rev-vdW-DF2 run on AlH2(Me-amd) adsorbed on Al/Cu-terminated θ-CuAl2(101), Me-amd: N,N'-dimethylacetamidinate finished: C–C bond length in the adsorbate = 1.51 Å, longest aluminum-hydrogen bond length in the adsorbate = 1.69 Å